First-principles data

- CoFeRhS₄ (No. 91): r²SCAN volume per atom 17.0 A^3/atom
- LaYRu2Sn2 (Cm): r²SCAN shear modulus 38.4 GPa, elastic modulus 98.8 GPa, Poisson's coefficient ν 0.29, crystal density 7.92 g/cm3, bulk modulus of elasticity 77.1 GPa, universal elastic anisotropy index 0.65
- Al₈Fe₄Yb (No. 139): r²SCAN lightness (L*) 74, a* value 1, b* coordinate in CIELAB colour space 0.00, chroma C* 1
- O₃PrV (No. 14): r2SCAN+U hole effective mass at 7° from the normal to the ab plane 10 m0, b-axis hole mass mh,b 43 m0, hole eff. mass (7° from a) 45 m0